1. single As vacancy near where HfO2 meets the In-terminated (001) face of InAs, 8.1 Å from interface 1 toward the InAs bulk, top cation-terminated (001) InAs/HfO2 boundary, bonds to 4 In: r2SCAN meta-GGA (remark: one site in one model; the same calculation in HSE06 missed its lab check) effective Hubbard correlation energy U of the defect at charge +2 -0.51 eV, effective Hubbard correlation energy U of the defect at charge +1 0.92 eV, effective Hubbard correlation energy U of the defect at charge 0 -0.12 eV, effective Hubbard correlation energy U of the defect at charge -1 0.55 eV
2. uncovered (110) surface of SnO2 in the rutile structure, ligand transfer O* + MoF6 → O-MoF5* + F*, which hands F to a top Sn atom (originally bonded to 5 O), periodic surface cell, 1.29 nm² in area: r2SCAN+rVV10 (remark: sensitive to the slab's thickness; the saddle may be that of another motion) F-Sn separation at the saddle point (bond formed in the reaction) 1.95 Å, Mo-O separation at the saddle point (bond formed in the reaction) 1.92 Å, Mo-F separation at the saddle point (bond broken in the reaction) 2.73 Å, lower bound on the imaginary frequency of the first-order saddle point 46 cm^-1
3. amorphous gallium-zinc oxide (1:2 Ga:Zn), O atom (bonded to 1 Ga and 2 Zn at 1.84 to 1.94 Å) (the higher in coupling of 2 such), pristine, quenched model 5: r2SCAN with semicore states (remark: such values missed their lab check; a learned potential made the glass) nuclear quadrupole coupling constant C_Q of ¹⁷O 5.36 MHz
4. amorphous gallium-zinc oxide (2:1 Ga:Zn), O atom (of a hydroxyl; neighbours Ga at 1.85 Å (which has 4 O), Ga at 2.09 Å (5 O); H at 0.987 Å; 0.99 Å from the defect) at interstitial H (charge +1; as a hydroxyl; nearest metals Ga at 2.3 Å, Ga at 2.4 Å, Ga at 2.6 Å, Zn at 2.6 Å and Zn at 3.0 Å): LAK on r2SCAN geometries (remark: such values missed their lab check; a learned potential made the glass) nuclear quadrupole coupling constant C_Q of ¹⁷O 6.04 MHz, ηQ 0.42
5. amorphous indium-gallium oxide (3:1 In:Ga), O atom (bonded to 2 In and 1 Ga; 3.50 Å from the defect) at interstitial H (charge -1; as a hydroxyl; nearest metals In at 2.6 Å, In at 2.6 Å, In at 3.0 Å, In at 3.0 Å and Ga at 3.2 Å): r2SCAN meta-GGA (remark: such values missed their lab check; a learned potential made the glass; it may ionize in a larger cell; metals trap two of the electrons, and in HSE06 such forms are almost never as stable as charge +1; includes a lasting rearrangement of the glass) nuclear quadrupole coupling constant C_Q of ¹⁷O 4.08 MHz, ηQ 0.37
6. Al3 Pd2 (P-3m1), isolated 0.52 nm thick (0001) slab, 5 atomic layers thick, terminated on each side by Al 1.02 Å above the next Pd plane before relaxation, current in the [1-100] direction at 300 K: PBEsol + non-self-consistent spin-orbit coupling on rescaled r2SCAN geometries (remark: not checked against measurements) ballistic Landauer conductance per unit width at μ − EF = -0.2 eV 5.62 G₀/nm, ballistic Landauer conductance per unit width at μ − EF = -0.1 eV 5.29 G₀/nm, ballistic Landauer conductance per unit width at μ − EF = +0.1 eV 4.03 G₀/nm, ballistic Landauer conductance per unit width at μ − EF = +0.2 eV 3.59 G₀/nm
7. WO2Cl2(a) + AlH2(a) → AlH2Cl(a) + WO2Cl(a) on a W(110) surface: r2SCAN+rVV10//rev-vdW-DF2 (remark: this method puts whole depositions too far uphill; a pose with a barely broken bond is lower) ΔE_rxn (species adsorbed separately) -0.81 eV
8. cleavage of one Al–CH3CH(CH2)CH3 bond in adsorbed Al(CH3CH(CH2)CH3)3 to give Al(CH3CH(CH2)CH3)2* + CH3CH(CH2)CH3* on the mixed-terminated (Al/Sc) Al3Sc(111) slab precovered by 5.4 I atoms per nm², slab area 2.03 × 10⁻¹⁴ cm² per cell: harmonic transition-state theory on r2SCAN+rVV10//rev-vdW-DF2 (remark: the same calculation in rev-vdW-DF2 missed its lab check on clean surfaces' barriers; the saddle has no imaginary mode on a rigid slab; any barrier to entering the layer is left out; may be too fast, as any rise to the separated fragments isn't counted) log10(sr) at 300 °C, with sr the reactive sticking coefficient without blocking by the layer -8.2